Simulation summary

* 2H-WSe2: HSE06 with spin-orbit coupling where it matters, at 300 K electron density-of-states effective mass (HSE06) 1.55 m_e
* orthorhombic PtGa (space group Pnma), (013) surface plane: r2SCAN γ_surf 1.31 J/m2